Crystal & Symmetry & System & Theory & Remark & Result \\
\hline
AlB2 & P6/mmm & Ti substituting for Al, 1 in 24 & r2SCAN+SOC & doubtful & substitution energy -2.8 eV \\
Zr₂Se (zirconium selenide) & P6₃/mmc & (11-20) facet, 3.5 Å slab & r2SCAN+SOC & doubtful: it includes the strain energy of another functional's geometry & E_surf 1.4 J/m2 \\
Al2AsSb & R-3m & Bi substituting for Sb, 1 in 13 & MS1 & doubtful: it includes the strain energy of another functional's geometry & substitution energy 0.3 eV \\
ferroelectric LiNbO3 & R3c & Si substituting for Li, 1 in 8 & mBEEF & doubtful: it includes the strain energy of another functional's geometry & substitution energy 3.2 eV \\
Cu2CdSnSe2Te2 & Fmm2 & - & r2SCAN & - & a-axis lattice constant 8.559 Å; unit-cell parameter b 8.594 Å; c-axis lattice parameter 11.90 Å; ρ 5.851 g/cm³; average nearest-neighbor distance ⟨dNN⟩ 2.530 Å; average distance between Sn and its 4 nearest neighbours 2.695 Å \\
Mg₂LaSi₂ (magnesium lanthanum silicide) & I4/mmm & neutral lanthanum-on-magnesium antisite defect, 25-atom host supercell & mBEEF & - & DOS near EF (about ±0.4 eV) 0.424 states/eV per atom \\
CaPd2Au4 & I4/mmm & Cd substituting for Pd, 1 in 8 & r2SCAN+SOC & doubtful: it includes the strain energy of another functional's geometry & substitution energy -0.4 eV \\
Sn2Ge2SeTe3 & R3m & Li substituting for Ge (next to 3 Se and 3 Te), 1 in 8 & r2SCAN & - & substitution energy -1.9 eV \\
intermetallic TiMnIrZn & - & (110) film, around 8 angstroms thick, outermost titanium swapped out for tantalum & HSE06 & doubtful & workfunction 4.6 eV \\
V₅GaGe₂ (vanadium gallium germanide) & C2/c & neutral germanium-on-gallium antisite defect, 32 atoms per supercell, pure elements as reference & r2SCAN & - & formation energy -0.3 eV \\
(111)-oriented intermetallic Mn₃Pt surface & Pm-3m & 8.3 Å slab & PBEsol & doubtful & workfunction 5.2 eV \\
intermetallic V₄CuNi₃ & Fmm2 & - & SevenNet-l3i5 (machine-learned potential) & - & Γ-point frequency of the computational cell's topmost phonon branch 307.9 cm^-1; energy of mixing ΔE_mix (reference states: VNi and VCu, both in space group Pmma) 25.65 meV atom⁻¹ \\
(001)-oriented intermetallic ScZnIn₂ surface & Cmcm & 12.4 Å slab & r2SCAN+rVV10 & - & E_surf 1.1 J/m2 \\
V₂PdS₂Se₄ & C2/m & sheet, number of layers: 2 & HSE06 & doubtful & workfunction 5.4 eV \\
MgZr₄Se₈ (magnesium zirconium selenide) & C2/m & tellurium replacing selenium (site 1 of 3), substituted fraction x = 1/16 & vdW-DF-C09 & - & DOS near EF (about ±0.4 eV) 0.418 states/eV per atom \\
Mg₈LaSb₆ (magnesium lanthanum antimonide) & R-3 & bismuth replacing antimony, substituted fraction x = 1/12 & PET-OMAD-S (machine-learned potential) & - & substitution energy 0.4 eV \\
intermetallic Sc₉ZrIn₂ & P4/mmm & - & AM05 & - & DOS near EF (about ±0.4 eV) 1.386 states/eV per atom \\
(11-20)-oriented Ta₄CN₃ surface & P-6m2 & 7.4 Å slab & LDA & - & workfunction 4.7 eV \\
Nb₃Br₈ (niobium bromide) & - & neutral bromine monovacancy (site 2 of 4) in a sheet, Br-rich environment, 33 atoms per supercell & HSE06 & doubtful: it includes the strain energy of another functional's geometry & formation energy 3.3 eV \\
Re₂Mo₂S₅Te₃ & Pm & neutral tellurium monovacancy (site 1 of 3), 48-atom host supercell & r2SCAN+rVV10 & doubtful: the cells may differ in a second way, such as a distortion that only some of them made, so their differences needn't come from the stated change & DOS near EF (about ±0.4 eV) 0.349 states/eV per atom \\
HfNb2Mo & F-43m & - & PBEsol & - & DOS near EF (about ±0.4 eV) 1.368 states/eV per atom \\
intermetallic NbCo₅ & F-43m & - & r2SCAN & - & a-axis lattice constant 6.601 Å \\
Zn₄Rh₂GeSi & P-6m2 & platinum replacing rhodium (next to 3 Ge and 8 Zn), substituted fraction x = 1/8 & PBEsol & - & DOS near EF (about ±0.4 eV) 0.186 states/eV per atom \\
Be2SeTe & I-42d & - & SevenNet-l3i5 (machine-learned potential) & without LO-TO splitting & highest phonon wavenumber at q = 0 (without LO–TO splitting) 495 cm^-1 \\